Task: estimate the RPBE result for the Mn_{Co}^{0} defect in CoMnTi2 [Fm-3m] (32-atom cell).
Answer: electronic DOS in a window of about ±0.4 eV centered on the Fermi energy 0.581 states/eV per atom

Q: What does MACE-MPA-0 (machine-learned potential) give for Sn2SiGeO8 [Imm2] (remark: doubtful: the cell and its end members may not have kept one structure)?
A: The formation energy referenced to the I41md phases of SnGeO4 and SnSiO4 is 1.763 meV per atom.

Task: estimate the PBE+D3(BJ) result for SnNbSe2S2 [P2/m].
Answer: electronic DOS in a window of about ±0.4 eV centered on the Fermi energy 0.393 states/eV per atom and formation energy referenced to the P2/m phases of NbSnS4 and NbSnSe4 -1.582 meV per atom

Task: estimate the DFT (PBEsol) result for a (001) film of PtZr (about 8 Å thick, with Ni for the outermost Pt).
Answer: E_vac − E_F 3.89 eV

Q: What does DFT (PBE) give for the Te_{S}^{0} defect (next to 3 Mo) in WMoS2Te2 [P3m1] (24-atom cell)?
A: The calculated max. energy gap near E_F is 0.360 eV and the calculated E_gap (HOMO-LUMO) is 0.360 eV.

Task: estimate the DFT (PBEsol) result for the (010) surface of RbYCdAs2 [Cmc21] (22.5 Å film).
Answer: specific surface energy 0.93 J/m²

Task: estimate the SevenNet-0+D3(BJ) (machine-learned potential) result for Bi2S2ICl [Pmn21].
Answer: formation energy -0.74 eV per atom

Task: estimate the hybrid DFT (HSE06) result for a neutral W vacancy in a sheet of WS2 (36-atom cell).
Answer: ionization potential (IP) 6.02 eV

Q: What does EAM (force field) give for a hcp Co(0001) slab [P63/mmc] (5.9 Å film)?
A: The specific surface energy is 2.42 J/m².
Measurements on Co (β (HCP), P63/mmc) find a mean surface energy of 2.1 J/m².

Q: What does DFT (PBE) give for HgS [P3221]?
A: The a-axis length is 4.466 Å and the c-axis length is 9.763 Å.
When it is measured, a = 4.146, c = 9.497 Å (cinnabar).

Q: What does DFT (LDA) give for a sheet of MgGe3O4 (remark: doubtful)?
A: The ionization potential (IP) is 5.58 eV.

Task: estimate the SevenNet-l3i5 (machine-learned potential) result for GaAl7Au4 [P-43m].
Answer: G_Hill 18.01 GPa, VRH Young's modulus 50.85 GPa, max. Γ phonon freq. (computed cell) 254.2 cm⁻¹, formation energy referenced to the Fm-3m phases of AuGa2 and AuAl2 0.880 meV per atom, Poisson's ratio (Hill) 0.412 and polycrystalline longitudinal sound velocity 3.940 km s⁻¹

Task: estimate the PW91 result for the (11-20) surface of wurtzite InN [P63mc] (7.1 Å film) (remark: doubtful: it includes the strain energy of another functional's geometry).
Answer: specific surface energy 1.30 J/m²

Q: What does DFT (LDA) give for a sheet of FeSe [P4/nmm] (2 layers) (remark: doubtful)?
A: The electronic DOS in a window of about ±0.2 eV centered on the Fermi energy is 0.730 states/eV per atom.

Q: What does HSE06@PBE give for HgP4 [P21/c]?
A: The calculated direct band gap is 1.240 eV.

Q: What does HSE06@PBE give for a (10-10) film of MgSr2H6 (about 9 Å thick (on the ordered crystal's own axes), with Br for the outermost H)?
A: The ionization potential (IP) is 5.19 eV.

Task: estimate the DFT (LDA) result for a neutral Ge vacancy (site 1 of 2) in R8 Ge [R-3] (32-atom cell).
Answer: electronic DOS in a window of about ±0.4 eV centered on the Fermi energy 0.257 states/eV per atom

Q: What does DFT (PBEsol) give for MoW2Si6 [Fmmm] (remark: doubtful: it includes the strain energy of another functional's geometry)?
A: The formation energy is -0.49 eV per atom.

Task: estimate the rVV10 result for a Zn3Hg2S5(11-20) slab [R3m] (7.8 Å film).
Answer: ionization potential (IP) 5.95 eV

Task: estimate the PBE+D3(BJ) result for GeS2 [P42/nmc].
Answer: formation energy -0.41 eV per atom
Measurements on GeS2 (phase not stated) find a formation enthalpy of -125.4 kJ/mol, or -0.4332 eV/atom (298 K).

Task: estimate the DFT (r2SCAN) result for the (110) surface of zinc-blende InAs [F-43m] (13.1 Å film) (remark: doubtful: it includes the strain energy of another functional's geometry).
Answer: specific surface energy 0.56 J/m²
As measured, the (110) surface of InAs (F-43m) has a surface energy of 0.43 J/m² (single crystal, (110) face, indentation).

Q: What does DFT (PBEsol) give for LiNbO3-type FeGaO3 (remark: not the ground state)?
A: The mass per unit volume is 5.779 g/cm^3, the mean nearest-neighbour (NN) spacing is 1.933 Å, the a-axis length is 5.046 Å, the c-axis length is 13.57 Å, the average distance between Fe and its 6 nearest neighbours is 2.052 Å and the average distance between Ga and its 6 nearest neighbours is 2.004 Å.
Experiment gives FeGaO3 (phase not stated) a density of 5.53 g/cm³ (Ga(2-x)Fe(x)O3 with x about 1, orthorhombic).

Task: estimate the rigid-ion Morse (force field) result for ZnMgLi4SiGeO8 [Pm].
Answer: volume 10.6 Å³ per atom

Q: What does DFT (PBEsol) give for a sheet of PtS2 [P-3m1] (1 layer) (remark: doubtful: it includes the strain energy of another functional's geometry)?
A: The energy of cleavage is 0.10 J/m².